Calculated properties

With r²SCAN, we obtain for ordered In0.75Al0.25As [Cm, no. 8] (ordering with P1 symmetry, 46% of pairs unlike) a ΔEf of -0.44 eV/atom.

Calculations on VMoPtNi [Pmmm, no. 47] with MS-PBEl (remark: doubtful: it includes the strain energy of another functional's geometry) yield a ΔEf of -0.34 eV/atom.

Calculations on RuCo4NiPt2 [R-3m] with PET-OMat-S (machine-learned potential) yield a ΔEf of 0.15 eV/atom.

Calculations on BaAg2Si [P63/mmc, no. 194] with vdW-DF3-opt2 (remark: doubtful: it includes the strain energy of another functional's geometry) yield a ΔEf of -0.18 eV/atom.

With PET-OMAD-S (machine-learned potential), we obtain for Sr2PtAuZn12 [I4/mmm, no. 139] a ΔEf of -0.21 eV/atom.

Calculations on TiPdNi4 [F-43m] with HSE (remark: doubtful: it includes the strain energy of another functional's geometry) yield a ΔEf of -0.25 eV/atom.

Calculations on V6MoFe [Pm-3, no. 200] with SCAN+rVV10 yield a ΔEf of -0.02 eV/atom.

Calculations on Cs2PdBi2 [Cmcm, no. 63] with WC (remark: doubtful: it includes the strain energy of another functional's geometry) yield a ΔEf of -0.39 eV/atom.

Calculations on Pt7Sn [Fm-3m, no. 225] with r²SCAN yield a ΔEf of -0.19 eV/atom.

Calculations on Hf3Zr2TaN6 [P3m1, no. 156] with r²SCAN yield a ΔEf of -1.75 eV/atom.

Calculations on BaCaMn8As4 [P2/m] with r²SCAN (remark: doubtful: the cells may be in different spin or electronic states, so their differences needn't come from the stated change) yield a ΔEf of -0.45 eV/atom.

Calculations on Nb3Ta2Mo4 [P-3m1, no. 164] with HSE yield a ΔEf of -0.17 eV/atom.